Computed values

crystal  symmetry  method  remark  enthalpy of mixing ΔH_mix from the I4mm end members BaSrIrO4 and BaSrRhO4 [meV per atom]
Ba2Sr2IrRhO8  Amm2  DFT-PBEsol  doubtful: the cell and its end members may not have kept one structure  -6.282